Calculated properties

Within DFT (PBE), a (110)-oriented surface of L10 NiZn in P4/mmm (film thickness 3.8 Å) is found to have an E_vac − E_F of 4.39 eV.
A (100)-oriented surface of rutile IrO2 (film thickness 6.8 Å) was studied in DFT (PBE), where its E_vac − E_F equals 6.23 eV.